DFT results

* orthorhombic As₂Te₅ [Fdd2, no. 43]: HSE06 theoretical Eg 0.8 eV
* tetragonal Rb₂SrMgBi₂ [P4̄m2, no. 115]: PBEsol lowest optical phonon frequency at Γ (imaginary shown as negative) 44.62 1/cm
* ZnSc2SnN4 [I-4]: r2SCAN electron band mass 0.52 m_0
* Ga5N4Sb [Imm2]: PBEsol formation energy -0.3 eV/atom
* orthorhombic ordered AlP₀.₅As₀.₂₅Sb₀.₂₅ [Amm2, no. 38], -0.75% biaxial strain in the (001) plane: r2SCAN strain energy per atom 0.995 meV/atom, mean biaxial stress (tension positive) -0.922 GPa
* tetragonal MgSc₂InN [P4/mmm, no. 123]: rev-vdW-DF2 average volume per atom 17 Å³/atom
* tetragonal TiPtRhZn [I4̄m2, no. 119]: MACE-MPA-0 (machine-learned potential) formation energy -0.8 eV/atom
* Cu2NiPbO4 [P2/m]: PBEsol+DMFT (remark: not the ground state) maximum long-time d-shell magnetic moment in the paramagnetic phase 1.872 μB, highest instantaneous on-site magnetic moment of the d electrons 1.913 μB
* AlB5P5As [Pm], +1% uniaxial strain along [010]: PBEsol lowest optical phonon frequency at Γ (imaginary shown as negative) 29.32 1/cm
* trigonal Ga₂B₄As₃Sb₃ [P3m1, no. 156]: r2SCAN lowest optical phonon frequency at Γ (imaginary shown as negative) 50.51 1/cm
* orthorhombic PtRh₂Al₄ [Cmmm, no. 65]: mBEEF average volume per atom 15 Å³/atom
* orthorhombic ordered ZrTa₀.₅Nb₀.₅Ge [Immm, no. 71], -3% biaxial strain in the (001) plane: HSE06 DOS within ~0.2 eV of EF 0.343 states/eV per atom, strain energy per atom 39.12 meV/atom, mean biaxial stress (tension positive) -11.82 GPa
* Hf2PtS4Se2 [P3m1]: HSE06+D3(BJ) electron band mass 0.58 m_0
* CaLiSb [I4/mmm]: LDA DOS within ~0.2 eV of EF 0.251 states/eV per atom
* NaNbS2 [P-6m2]: HSE03 theoretical lowest direct band-gap energy E_dir 1.712 eV
* Cs2PbCl5Br [I4mm]: r2SCAN static dielectric constant ε0 6
* tetragonal LiCuInAlTe₄ [I4̄, no. 82], +1% uniaxial strain along [110]: PBEsol lowest optical phonon frequency at Γ (imaginary shown as negative) 47.50 1/cm
* SnPb2SiO8 [Cmmm]: evGW@r2SCAN theoretical Eg 0.7 eV
* rhombohedral Sn₇STe₆ [R3̄m, no. 166]: r2SCANh average volume per atom 31 Å³/atom
* Mg3NBi [Pm-3m]: r2SCAN theoretical Eg 1.1 eV
* tetragonal HfSe [I4₁md, no. 109]: r2SCAN average volume per atom 19 Å³/atom
* Au2CaGeSe2Te2 [C2]: HSE06 (remark: doubtful: the cells may differ in a second way, such as a distortion that only some of them made, so their differences needn't come from the stated change) theoretical lowest direct band-gap energy E_dir 2.231 eV
* monoclinic BClBrI [P2₁/m, no. 11]: r2SCAN+D3(BJ) lowest optical phonon frequency at Γ (imaginary shown as negative) 22.08 1/cm
* cubic LuNi [Pm3̄m, no. 221]: HISS theoretical Eg 0.0 eV